First-principles data

formula	symmetry	system	functional	remark	result
monoclinic InTeBr	C2/m, no. 12	in the RhTeBr lattice	r2SCAN+D3(BJ)	-	mean distance to the closest neighbouring atom 2.733 Å; ⟨d⟩ from the In site to its 6 NNs 2.784 Å
tetragonal ZnSr<sub>2</sub>H<sub>6</sub>	I4/mmm, no. 139	-	sX-LDA	-	calculated electronic band gap 2.0 eV
tetragonal SnPt<sub>6</sub>Ta	P4/mmm, no. 123	-	MACE-MPA-0 (machine-learned potential)	without LO-TO splitting	highest-frequency Γ mode without LO–TO splitting 164 cm^-1
orthorhombic Ta<sub>2</sub>PbO<sub>6</sub>	Pmma, no. 51	-	mBEEF	doubtful: it includes the strain energy of another functional's geometry	formation enthalpy -2.7 eV/atom